{"formula": "bare Cu(111)", "case": "reaction Ta(NtBu)(NMe2)3 → Ta(NtBu)(NMe2)2* + NMe2* (Ta(NtBu)(NMe2)3 = (tert-butylimido)tris(dimethylamido)tantalum) at a full inhibitor layer of butanethiol (bound by BuSH → C4H9S* + ½ H2; 6.1 per nm²), 1.48 nm² cell, gas at 10 Pa", "xc": "transition-state theory on optB88-vdW//r2SCAN+rVV10", "remark": "not checked against measurements; a higher saddle may lie on the way; a product has no bond to the surface, and might desorb; a surface atom is drawn up, over an unknown barrier; from a constrained structure, not a true saddle; includes a rearrangement of the surface; with estimated vibrations", "log10 of the reverse rate constant in s⁻¹ at 250 °C": 6.6}
{"formula": "bare TiN(100) surface", "case": "reaction [C5H7O2]* + Mo(C6H6)2 → [C5H7O2]Mo(C6H6)* + C6H6 at a full inhibitor layer of acetylacetone (enol) (bound by Hacac → C5H7O2* + ½ H2; 3.4 per nm²), less one molecule per cell,, 1.78 nm² slab cell, gas phase at 10 Pa", "xc": "transition-state theory on r2SCAN+rVV10", "remark": "not checked against measurements; the top may be a constrained point on the way into the layer; with estimated vibrations", "log10 of the reverse rate constant in s⁻¹ at 250 °C": 7.5}